NiV₅ (P2/m, #10), +1.5% biaxial strain in the (001) plane, other dimensions held | HISS | density of states within about 0.2 eV of the Fermi energy: 0.769 states/eV per atom
Hg₅Pt (Cmmm, #65) | DFT-HSE06 (remark: doubtful: it relaxed to a cell whose proportions differ from the given one's by over 8%) | density of states within about 0.2 eV of the Fermi energy: 0.304 states/eV per atom
PdHf₂Si₂ (Immm, #71) | DFT-HSE06 | density of states within about 0.2 eV of the Fermi energy: 0.401 states/eV per atom
Au₅GeSb (P4/mmm, #123) | DFT-PBEsol | density of states within about 0.2 eV of the Fermi energy: 0.246 states/eV per atom | Voigt–Reuss–Hill shear modulus: 19.45 GPa | polycrystalline Young's modulus (Hill): 55.43 GPa | elastic stiffness c11: 143.6 GPa | elastic stiffness c12: 101.0 GPa | elastic stiffness c13: 115.8 GPa
IrTiGe (P-6m2, #187) | AM05 | density of states within about 0.2 eV of the Fermi energy: 0.645 states/eV per atom | avg. Fermi velocity vF: 4.350 10⁵ m/s
HfYAs (P4/nmm, #129) | optB86b-vdW | density of states within about 0.2 eV of the Fermi energy: 0.786 states/eV per atom
Al₂Ga₂N₃As (Cm, #8) | DFT-r2SCAN | density of states within about 0.2 eV of the Fermi energy: 0.063 states/eV per atom
AlAg₂ (Cmc2₁, #36) | r2SCAN+rVV10 | density of states within about 0.2 eV of the Fermi energy: 0.283 states/eV per atom
Al₃NiMo₂ (R-3m, #166) | DFT-r2SCAN | density of states within about 0.2 eV of the Fermi energy: 0.467 states/eV per atom
Hg2Ga2S3Se (Cm), on the lattice of In2Ga2S3Se | vdW-DF-C09 | density of states within about 0.2 eV of the Fermi energy: 0.434 states/eV per atom
VGeBi (I4mm, #107) | DFT (LDA) | density of states within about 0.2 eV of the Fermi energy: 0.807 states/eV per atom | avg. Fermi velocity vF: 3.866 10⁵ m/s
Sn₂CdAs₂ (R-3m, #166) | rev-vdW-DF2 | density of states within about 0.2 eV of the Fermi energy: 0.293 states/eV per atom
Nb₅Ta₂Ti (I4/mmm, #139), on the lattice of TiTa2W5 | DFT-r2SCAN | density of states within about 0.2 eV of the Fermi energy: 1.343 states/eV per atom
Ga2Ge (C2/m) | DFT-PBEsol (remark: doubtful: the cells may differ in a second way, such as a distortion that only some of them made, so their differences needn't come from the stated change) | density of states within about 0.2 eV of the Fermi energy: 0.417 states/eV per atom | avg. Fermi velocity vF: 11.93 10⁵ m/s | polarization-averaged intraband plasma energy: 11.11 eV | (ρλ)_avg over directions: 5.918 10⁻¹⁶ Ω m²
CaSrF2 (R-3m) | AM05 | density of states within about 0.2 eV of the Fermi energy: 0.473 states/eV per atom | avg. Fermi velocity vF: 2.404 10⁵ m/s
Cu3AuSn2 (P-3m1) | DFT-r2SCAN | density of states within about 0.2 eV of the Fermi energy: 0.337 states/eV per atom | polarization-averaged intraband plasma energy: 7.069 eV | Drude plasma frequency for light polarized in the basal plane: 7.185 eV | c-axis unscreened plasma energy: 6.832 eV | (ρλ)_avg over directions: 9.687 10⁻¹⁶ Ω m² | resistivity–mean free path product in the basal plane: 9.420 10⁻¹⁶ Ω m²